Calculations on GePd$_3$Si$_2$Y$_3$ (space group P-62m, #189) with PBEsol+DMFT yield a largest lasting moment of a d shell in the paramagnet of 0.031 μB, a largest instantaneous moment of a d shell of 0.781 μB and a mass enhancement of the quasiparticles of 1.017.
Calculations on a (0001) film of Co$_5$Ru$_2$ (about 14 Å thick ({111} on the underlying cubic axes)) with PBEsol+DMFT yield a largest lasting moment of a d shell in the paramagnet of 0.809 μB, a largest instantaneous moment of a d shell of 1.633 μB and a mass enhancement of the quasiparticles of 2.004.
Calculations on an Al substitutional on Fe (next to 3 Fe and 5 Si) in Fe$_2$Si (space group P-3m1, #164) (1 in 24) with PBEsol+DMFT yield a largest lasting moment of a d shell in the paramagnet of 2.314 μB and a largest instantaneous moment of a d shell of 2.582 μB.
Calculations on FeMnSi(10-10) surface (space group P-62m, #189) (10.9 Å film) with PBEsol+DMFT yield a largest lasting moment of a d shell in the paramagnet of 3.353 μB and a largest instantaneous moment of a d shell of 3.537 μB.
With PBEsol+DMFT, we obtain for a Ti substitutional on Cu in chalcopyrite CuInTe$_2$ (1 in 8) a largest lasting moment of a d shell in the paramagnet of 2.231 μB and a largest instantaneous moment of a d shell of 2.486 μB.
With PBEsol+DMFT, we obtain for NiZr (space group I4/mmm) a largest lasting moment of a d shell in the paramagnet of 0.086 μB, a largest instantaneous moment of a d shell of 1.048 μB and a mass enhancement of the quasiparticles of 1.145.
Calculations on Mo substituting for Ta in M-YTaO4 (space group C2/c) (25% Mo) with PBEsol+DMFT yield a largest lasting moment of a d shell in the paramagnet of 0.878 μB and a largest instantaneous moment of a d shell of 1.637 μB.
Calculations on N substituting for Se (next to 1 Pt and 2 Sn) in VSn2PtSe8 (space group P2/m) (1 in 16) with PBEsol+DMFT yield a largest lasting moment of a d shell in the paramagnet of 1.372 μB and a largest instantaneous moment of a d shell of 2.125 μB.
With PBEsol+DMFT, we obtain for a neutral Se vacancy (site 2 of 2) in LaMn4Se8 (space group R-3m) (26-atom cell) (remark: doubtful: the cells may differ in a second way, such as a distortion that only some of them made, so their differences needn't come from the stated change) a largest lasting moment of a d shell in the paramagnet of 4.210 μB and a largest instantaneous moment of a d shell of 4.283 μB.
With PBEsol+DMFT, we obtain for NiO$_3$Si(001) surface (space group C2/c, #15) (4.9 Å film) a largest lasting moment of a d shell in the paramagnet of 1.907 μB and a largest instantaneous moment of a d shell of 1.932 μB.
Calculations on FeIn3 (space group P42/mnm) with PBEsol+DMFT yield a largest lasting moment of a d shell in the paramagnet of 0.409 μB and a largest instantaneous moment of a d shell of 1.830 μB.
With PBEsol+DMFT, we obtain for KO$_5$RuSr$_2$(010) surface (space group Immm, #71) (12.2 Å film) (remark: not the ground state) a largest lasting moment of a d shell in the paramagnet of 2.367 μB and a largest instantaneous moment of a d shell of 2.680 μB.
Calculations on NbTi$_5$Zn$_6$(001) surface (space group Immm, #71) (11.9 Å film) with PBEsol+DMFT yield a largest lasting moment of a d shell in the paramagnet of 0.957 μB, a largest instantaneous moment of a d shell of 1.948 μB and a mass enhancement of the quasiparticles of 1.498.
With PBEsol+DMFT, we obtain for V8W (space group I4/mmm) a largest lasting moment of a d shell in the paramagnet of 0.317 μB, a largest instantaneous moment of a d shell of 1.919 μB and a mass enhancement of the quasiparticles of 1.307.
With PBEsol+DMFT, we obtain for a Co substitutional on Mn in CsCl-type MnNi (1 in 16) a largest lasting moment of a d shell in the paramagnet of 3.636 μB and a largest instantaneous moment of a d shell of 3.768 μB.
With PBEsol+DMFT, we obtain for Co substituting for Fe in FeRh4 (space group I4/mmm) (1 in 5) (remark: not the ground state) a largest lasting moment of a d shell in the paramagnet of 2.408 μB and a largest instantaneous moment of a d shell of 2.736 μB.
Calculations on CCrN$_5$Nb$_5$ (space group Pm, #6) with PBEsol+DMFT (remark: not the ground state) yield a largest lasting moment of a d shell in the paramagnet of 2.855 μB and a largest instantaneous moment of a d shell of 3.116 μB.
Calculations on Ca$_3$Ga$_3$Ge$_2$Mn (space group P-62m, #189) with PBEsol+DMFT yield a largest lasting moment of a d shell in the paramagnet of 3.397 μB and a largest instantaneous moment of a d shell of 3.547 μB.
With PBEsol+DMFT, we obtain for AlFe$_8$Ti$_3$ (space group P3m1, #156) a largest lasting moment of a d shell in the paramagnet of 0.911 μB and a largest instantaneous moment of a d shell of 2.000 μB.
Calculations on a neutral Hf-on-Pd antisite in HfFe4Pd (space group F-43m) (24-atom cell) with PBEsol+DMFT yield a largest lasting moment of a d shell in the paramagnet of 1.492 μB and a largest instantaneous moment of a d shell of 2.221 μB.
With PBEsol+DMFT, we obtain for a (10-10) film of AsPdRh (about 11 Å thick (on the ordered crystal's own axes), with Ni for the outermost Pd) a largest lasting moment of a d shell in the paramagnet of 0.145 μB, a largest instantaneous moment of a d shell of 1.183 μB and a mass enhancement of the quasiparticles of 1.256.
With PBEsol+DMFT, we obtain for a Hf substitutional on Mn (next to 3 Al and 9 Mn) in gamma2-Al$_8$Mn$_5$ (space group R3m, #160) (1 in 10) a largest lasting moment of a d shell in the paramagnet of 2.480 μB and a largest instantaneous moment of a d shell of 2.926 μB.
With PBEsol+DMFT, we obtain for Co$_2$Ni$_3$Pt (space group Amm2, #38) a largest lasting moment of a d shell in the paramagnet of 1.299 μB, a largest instantaneous moment of a d shell of 1.777 μB and a mass enhancement of the quasiparticles of 2.609.
With PBEsol+DMFT, we obtain for a neutral Zn interstitial in ZnV2O6 (space group Amm2) (36-atom cell) a largest lasting moment of a d shell in the paramagnet of 1.007 μB and a largest instantaneous moment of a d shell of 1.661 μB.